Calculated properties

* In3GaS4Te2 (P1): DFT (r2SCAN) highest zone-center phonon frequency of the computed cell 377.7 cm⁻¹, mixing energy relative to Ga2S2Te and In2S2Te in the Cc structure 3.913 meV atom⁻¹
* orthorhombic CsRbC2N2 (Pmm2, no. 25): DFT (r2SCAN) highest zone-center phonon frequency of the computed cell 2139 cm⁻¹
* V2O5 (P-1), at 12 GPa: hybrid DFT (HSE06) (remark: doubtful: the cell isn't fully relaxed) highest zone-center phonon frequency of the computed cell 1064 cm⁻¹
* orthorhombic Ga2PAs (Pmc21, no. 26): DFT (PBEsol) highest zone-center phonon frequency of the computed cell 361.5 cm⁻¹
* orthorhombic HgBe2ZnS2Se2 (Cmm2, no. 35): hybrid DFT (HSE06) highest zone-center phonon frequency of the computed cell 521.6 cm⁻¹, mixing energy relative to HgZn3S2Se2 and HgBe3S2Se2 in the Cmm2 structure 2.868 meV atom⁻¹
* InIBr2 (Cm): r²SCAN+D3(BJ) highest zone-center phonon frequency of the computed cell 192.3 cm⁻¹
* alpha-Rb2Te: DFT (r2SCAN) highest zone-center phonon frequency of the computed cell 102.2 cm⁻¹
* KAlO2 (I-42d): DFT (r2SCAN) highest zone-center phonon frequency of the computed cell 862.7 cm⁻¹
* rhombohedral ZrSn3Se8 (R-3m, no. 166): r²SCAN+D3(BJ) highest zone-center phonon frequency of the computed cell 252.8 cm⁻¹, mixing energy relative to SnSe2 and ZrSe2 in the R-3m structure 49.66 meV atom⁻¹
* SrAs2Se2S2 (P1): DFT (r2SCAN) highest zone-center phonon frequency of the computed cell 387.3 cm⁻¹, mixing energy relative to SrAs2S4 and SrAs2Se4 in the P1 structure -3.424 meV atom⁻¹
* monoclinic ZnC4H4Se2S2 (C2, no. 5): DFT (r2SCAN) highest zone-center phonon frequency of the computed cell 3073 cm⁻¹, mixing energy relative to ZnC4H4S4 and ZnC4H4Se4 in the C2 structure 2.567 meV atom⁻¹
* monoclinic KRbLaBiSe4 (P2/m, no. 10): DFT (r2SCAN) highest zone-center phonon frequency of the computed cell 167.3 cm⁻¹, mixing energy relative to Rb2LaBiSe4 and K2LaBiSe4 in the P2/m structure 6.419 meV atom⁻¹